compound & space group & case & method & ionization potential [eV] \\
\hline
defect chalcopyrite ZnGa2Te4 & I-4 & (100) surface, ending in 2 Te over ZnGa2, from the bulk band edges & r2SCAN+rVV10 & 5.8 \\
MgFeAlO4 & P4122 & (100) surface, ending in half a plane of Fe over 2 O, from the bulk band edges & r2SCAN+U & 6.0 \\
BiF3 & Pnma & (010) surface, ending in F over BiF, from the bulk band edges & DFT-r2SCAN & 8.7 \\
BaCrP2O7 & P-1 & (001) surface, ending in BaO over PO2, from the bulk band edges & DFT-HSE06 & 5.0 \\